DFT results

formula; system; theory; energy relative to the unstrained cell [meV/atom]; mean in-plane stress, positive in tension [N/m]
H2ZnO2; two-dimensional crystal, +1% biaxial strain in its plane; PET-OMat-S (machine-learned potential); 0.934; 0.834